Calculations on dissociation of adsorbed SiH4 into SiH3* and H* on Si-terminated TaSi2(10-12) bearing 7.9 CH3O per nm² (simulation cell of 1.53 nm² in the surface plane) with harmonic transition-state theory on r2SCAN+rVV10//rev-vdW-DF2 (remark: the same calculation in rev-vdW-DF2 missed its lab check on clean surfaces' barriers; the surface itself rearranges; the layer rearranges into a lower form than its reference; an adsorbed state may be short-lived; it may split as it lands; the layer has a lower arrangement that the search missed; counts from the reactant's rearranged layer; the top may be too high, as its layer is in a higher form than the reactant's; the search may have missed a lower arrangement of the layer; may include a further rebuilding of the surface) yield a log10 kf(200 °C) in s⁻¹ of 9.5, a log10 kf(300 °C) in s⁻¹ of 9.6 and a log10 kf(400 °C) in s⁻¹ of 9.7. With r²SCAN, we obtain for a Zn atom (bonded to 4 O; 2.41 Å from the defect) at interstitial H (charge -1; as a hydroxyl; nearest metals Zn at 2.4 Å, In at 2.4 Å, Zn at 2.4 Å, In at 2.5 Å and Zn at 2.9 Å) in amorphous In-Ga-Zn oxide (In:Ga:Zn = 5:1:6) (remark: such values missed their lab check; a learned potential made the glass; the structure isn't a minimum in HSE06; it may ionize in a larger cell; metals trap two of the electrons, and in HSE06 such forms are almost never as stable as charge +1) a ⁶⁷Zn NMR quadrupolar coupling parameter C_Q of -18.9 MHz and a quadrupolar asymmetry of 0.29. With RPBE on r2SCAN+rVV10 geometries, we obtain for a short-circuited capacitor of tetragonal P4mm BaTiO3 (001) between a SrO-terminated SrRuO3(001) bottom electrode and a Pd(001) top electrode (17 cation layers ending in TiO2, cubic perovskite SrRuO3 and fcc Pd coherently strained to the film, ideal abrupt interfaces, single-domain, P ↓ spontaneously reversed from P ↑) (remark: not checked against measurements; sensitive to spin; a band edge is near the Fermi level in r2SCAN+rVV10, so carriers may spill into the film) an out-of-plane E-field in the film (negative if depolarizing) of -1.0 MV/cm. With LAK on r2SCAN geometries, we obtain for GaP (F-43m) at a substitutional C doping level of 3.9×10²⁰ cm⁻³ (P-site dopant fraction x = 1.56%) (regularly spaced neutral dopants, constrained to the pristine r2SCAN cell, no SO coupling) (remark: not checked against measurements) a number of free holes per dopant atom of 1. With r²SCAN, we obtain for brittle cleavage parallel to the (100) crystallographic plane of HfSi2 [Cmcm] (C49 structure, axes c < a < b, cut through an atomic plane whose atoms are split between the two faces, 1 Hf + 1 Si per cell outermost on one face and 1 Hf + 3 Si per cell on the other) (remark: not checked against measurements; r2SCAN probably overstates the clean faces' magnetism) a relaxed work of separation W_sep in the 1×1 surface cell (both surfaces combined) of 3.85 J/m². Calculations on the aqueous cleavage of the Si-Ge bond of SiH-Ge at a corner of a ten-atom cage cut from silicon and capped with H, as on a (111) face, with Si elsewhere (a cluster model of SiGe) by water (associative reaction in pure water with 3 more waters included explicitly) with ωB97M-V/C-PCM//B3LYP-D4 (remark: this method missed its lab check; the change with temperature is unreliable; rough, as its top isn't a saddle; ωB97M-V's barriers for Ge and SiGe are far above those from measured etch rates) yield a log₁₀(k_TST/s⁻¹) per bond (pure H₂O, 80 °C) of -7.9 and a log₁₀(k_TST/s⁻¹) per bond (pure H₂O, 160 °C) of -5.4. With r2SCAN on HSE06 geometries, we obtain for the v_{Ga}–W_{In} center in InGaZnO4 [P2/m] (Ga and Zn ordered in rows, charge -1, spin 1/2, on the In site with 6 O at a mean 2.19 Å, about C1 symmetry, nucleus: W with 6 O at 1.80 to 2.10 Å, part of the defect and with the most spin) (remark: sensitive to the k-mesh) a spin density integrated over the atom's Voronoi cell of 0.750 electrons. Calculations on a surface Hf atom (bonded to H and 6 O; 1.6 Å below the adsorbate-free surface's top heavy atom; one of 2 alike) beside the adsorbed product of the step O-H* + SiH3(NSi2H6) → O-SiH3* + disilazane on hydroxylated monoclinic HfO2(-111), with 2.3 terminal OH and 2.3 bridging OH per nm² (coverage 0.76 per nm²) with r2SCAN+rVV10 (remark: the product may have lower forms) yield a bond distance R(Hf–H) of 2.01 angstrom, a shortest Hf–O bond length of 2.01 angstrom and a max. Hf-O bond distance of 2.22 angstrom. Calculations on (CH3)3CNH2 adsorbed on Mo(110) precovered with 2.7 CH2CHCH2 per nm² (1.12 nm² cell) with RPBE//rev-vdW-DF2 (remark: the same calculation in rev-vdW-DF2 missed its lab check on clean surfaces) yield an adsorption energy, with more negative values meaning stronger binding of 0.35 eV and a shift in adsorption energy vs. the clean surface (positive if weaker) of 0.71 eV. With harmonic transition-state theory on rev-vdW-DF2, we obtain for the surface reaction AlI3(a) → AlI2(a) + I(a) on the Al termination of θ-CuAl2(001) in the presence of preadsorbed Cl (8.2 atoms per nm²) (simulation cell of 1.46 nm² in the surface plane) (remark: this method missed its lab check on clean surfaces' barriers; the surface itself rearranges; the layer rearranges into a higher form than its reference, and a lower one may exist; any barrier to entering the layer is left out; may be too fast, as any rise to the separated fragments isn't counted) a log10 of the probability of reaction per impinging gas molecule at 300 °C, provided the layer does not block it of -4.3. With ωB97M-V//ωB97X-D3(BJ), we obtain for the gas-phase dissociation Y(NMe2)2(OH)⁺ → Y(NMe2)(OH) + NMe2⁺ (rearranged) (remark: not checked against measurements) a dissociation energy at 0 K of 2.38 eV. With HSE, we obtain for the Ta_{Zr}–Cl_{O} center in baddeleyite (ZrO2) (charge 0, spin 1, on the O site with 3 Zr at a mean 2.09 Å, about C1 symmetry, nucleus: O with 2 Zr at 2.05 to 2.08 Å and 1 Ta at 2.14 Å, 2.14 Å from the atom with the most spin) an a_iso(¹⁷O) of 2.63 MHz, a ¹⁷O anisotropic hfi parameter (A∥ − a)/2 of 1.38 MHz, an eQV_zz/h at the ¹⁷O nucleus of -2.08 MHz, a η_EFG of 0.53, a spin density integrated over the atom's Voronoi cell of 0.067 electrons and a net s-electron spin within the atom's projector augmented-wave sphere of -0.001 electrons. Calculations on a suspended (0001)-oriented film, 2.32 nm in thickness, of Ti [P6_3/mmc] (10-atomic-layer film with current flowing along [1-100] at 300 K) with PBEsol on rescaled r2SCAN geometries (remark: not checked against measurements; functionals differ widely on its moments) yield a ballistic conductance per unit width at E − EF = -0.2 eV of 21.3 G₀/nm, a ballistic conductance per unit width at E − EF = -0.1 eV of 22.1 G₀/nm, a ballistic conductance per unit width at E − EF = +0.1 eV of 25.5 G₀/nm and a ballistic conductance per unit width at E − EF = +0.2 eV of 29.9 G₀/nm. Calculations on a Ga atom (neighbours O at 1.82, 1.87 and 1.89 Å; H at 1.59 Å; nearest metal Zn at 2.95 Å; 1.59 Å from the defect) at an O vacancy holding one H (charge +1; as H on metal; the missing O was bonded to 2 Ga and 1 Zn; nearest metals Ga at 1.9 Å, Zn at 2.0 Å, Ga at 2.5 Å, Ga at 2.5 Å and Zn at 3.5 Å) in a-GaZnO (Ga:Zn = 2:1) with LAK on r2SCAN geometries (remark: such values missed their lab check; a learned potential made the glass; includes a lasting rearrangement of the glass) yield a NQCC C_Q for Ga-71 of -12.8 MHz and a quadrupolar asymmetry of 0.67. Calculations on Mg diffusion by exchange with a vacancy in Zr [P6_3/mmc] (substitutional on the Zr site, paired with V_Zr) with optB86b-vdW on r2SCAN geometries (remark: the same calculation in r2SCAN missed its lab check on differences between solutes) yield an activation energy for diffusion including vacancy formation, thermal equilibrium vacancies of 2.81 eV and an activation energy of diffusion at a fixed vacancy concentration of 0.64 eV. Calculations on H_i in a-In-Hf-Zn-O (In:Hf:Zn = 3:1:2) (18 potential electron traps sampled, Fermi level at the conduction band bottom) with r²SCAN (remark: a learned potential made the glass; not checked against measurements) yield a fraction of sites for which q = +1 is the stable charge state of 100 %.